Formula & Method & Nb-C separation at the saddle point for the dissociating bond [Å] & Magnitude of the TS imaginary frequency with the slab atoms held fixed [cm-1] & net Bader charge of the adsorbate at the transition state [e] & E_ZPE(TS) − E_ZPE(IS) [eV] \\
\hline
decomposition of surface-bound Nb(CH3)2 to surface-bound Nb(CH3) and CH3 on silicon-terminated NbSi2(10-12) & rev-vdW-DF2 & 3.46 & 75 & -0.15 & -0.02 \\